Simulation summary

[MACE-MPA-0+D3(BJ) (machine-learned potential)] Mg2TeCl2 [C2/m, monoclinic]: compression modulus = 26 GPa
[HSE06] BaBiS2F(100) [P4/nmm, tetragonal], 10.5 Å thick: theoretical lowest direct band-gap energy E_dir = 0.665 eV
[optB88-vdW] GeSiC(010) [Cm, monoclinic], 5.0 Å thick: mean density of states in a window of roughly ±0.2 eV centred on EF = 0.381 states/eV per atom
[rev-vdW-DF2] BaPbI [R-3m, rhombohedral], freestanding sheet, 1 ML: cleavage energy = 0.16 J m⁻²
[TPSS] Hf6Zr2N [Fm-3m], neutral Zr vacancy, 36-atom cell: mean density of states in a window of roughly ±0.4 eV centred on EF = 1.062 states/eV per atom
[MACE-MPA-0 (machine-learned potential)] Sr2Pd2Zn3 [C2/m, monoclinic] (remark: without LO-TO splitting): highest-frequency Γ mode without LO–TO splitting = 172 cm-1
[DD-PBE0] CsK3V4N8 [P-4m2, tetragonal] (remark: doubtful: differences from other cells or methods may come from unequal k-meshes, smearings or other settings): theoretical bandgap = 0.85 eV
[HSE06] Sc2WBiO8(010) [Cmmm, orthorhombic], 6.9 Å thick: theoretical bandgap = 0.00 eV
[SevenNet-l3i5+D3(BJ) (machine-learned potential)] ordered Sn0.5Ge0.5O2(100) [I41md, tetragonal], 9.8 Å thick: surface energy per unit area = 1.16 J m⁻²
[r²SCAN] Ir4Ag3 [Fmmm, orthorhombic]: a = 3.892 Å, length of lattice vector b = 3.896 Å, lattice constant c = 28.69 Å, ρ_calc = 16.68 g/cm3, average nearest-neighbour interatomic distance = 2.670 Å, average bond length from Ag to its 12 closest atoms = 2.866 Å
[LDA] AlB2-type yttrium diboride(10-11), 15.9 Å thick (remark: doubtful: it includes the strain energy of another functional's geometry): surface energy per unit area = 2.07 J m⁻²
[GGA-PBEsol] strontium orthovanadate (Sr3V2O8) [R-3m, rhombohedral], Ir atom occupying a Sr lattice site (10-fold site), 1 in every 6 substituted: total spin moment per cell = 3 μB
[HSE06] ordered GaAs0.5Sb0.5(100) [Pmn21, orthorhombic], 8.3 Å thick: average nearest-neighbour interatomic distance = 2.497 Å, slab thickness between the outermost nuclei = 7.106 Å, shortest interatomic distance = 2.432 Å
[HSEsol] AgSnCrSe3(110) [Cmcm, orthorhombic], 10.8 Å thick: maximum local spin moment = 3.176 μB
[r2SCAN+D3(BJ)] HfZr2S4Se2 [P-3m1, trigonal], neutral Zr antisite on the Hf site, 63-atom host supercell: avg. 1NN radial relaxation around the defect (+ outward, − inward) = 0.020 Å, largest displacement of a host atom = 0.021 Å
[DD-r2SCANH] Rb2Ag2ZrSe2Te2 [C2, monoclinic], Ba atom occupying a Rb lattice site, 1 in every 8 substituted (remark: doubtful): total spin moment per cell = 1 μB
[GGA-PBEsol] TiCoSn [Pnma, orthorhombic]: mean density of states in a window of roughly ±0.4 eV centred on EF = 0.569 states/eV per atom
[r²SCAN] yttrium hexaboride (YB6) [Pm-3m, cubic], Nb atom occupying an Y lattice site, 1 in every 8 substituted (remark: doubtful): substitutional energy = 4.14 eV
[HSE06] BaLaNO(100) [Pca21, orthorhombic], 7.4 Å thick: E_vac − E_CBM = 1.06 eV
[r2SCAN+D3(BJ)] Zr2Sn3Se10 [C2/m], sheet, 2 layers: E_vac − E_CBM = 5.32 eV
[HSE06] Sc3Ru3Ge2Si(10-10) [P-62m, hexagonal], 12.0 Å thick: E_vac − EF = 4.09 eV
[rev-vdW-DF2] Be17Ta2 [R-3m], neutral Be-on-Ta antisite, 38-atom cell, Ta-rich (remark: doubtful: it includes the strain energy of another functional's geometry): ΔEf = 2.52 eV
[r2SCAN+rVV10] HfCo2P2(10-11) [P-3m1, trigonal], 13.9 Å thick: surface energy per unit area = 1.88 J m⁻²
[PBEsol+DMFT] K2ScRuO6 [Fm-3m, cubic], Ca atom occupying a Sc lattice site, 1 in every 4 substituted: highest long-lived on-site d-electron moment in the paramagnetic (PM) phase = 0.354 μB, largest instantaneous d-shell magnetic moment = 1.730 μB
[HSE06] LiRaAgAs2 [I-4m2, tetragonal], neutral Ag antisite on the Li site, 25-atom host supercell (remark: doubtful: the average over energy may be far from the value at the Fermi level itself, and can even change the other way): mean density of states in a window of roughly ±0.4 eV centred on EF = 0.108 states/eV per atom
[HSE06] tungsten trioxide (WO3) [Pbcm, orthorhombic], Mo atom occupying a W lattice site, 1 in every 8 substituted: theoretical largest Eg near the Fermi energy = 2.640 eV, theoretical occupied-unoccupied gap = 2.640 eV [experiment: undoped WO3 (P21/c): band gap = 2.62 eV]
[HSE06] calcium copper oxychloride (Ca2CuO2Cl2) [I4/mmm, tetragonal], (100) surface plane, 3.8 Å thick: mean density of states in a window of roughly ±0.2 eV centred on EF = 0.122 states/eV per atom
[r2SCAN+rVV10] B1 scandium monoselenide, Rh atom occupying a Sc lattice site, 1 in every 16 substituted (remark: doubtful: it includes the strain energy of another functional's geometry): substitutional energy = 1.48 eV
[sX-LDA] YAlN2 [Pna21], (010) surface, 3.5 Å film: theoretical bandgap = 2.13 eV
[r²SCAN] CsRbPdH2 [Cmcm, orthorhombic]: compression modulus = 15 GPa
[optB88-vdW] ScAlGeSe [I-4m2]: theoretical bandgap = 0.00 eV
[HSE06] CsNa2Bi [R-3m, rhombohedral], neutral H interstitial, 32-atom host supercell: theoretical largest Eg near the Fermi energy = 0.542 eV, theoretical occupied-unoccupied gap = 0.000 eV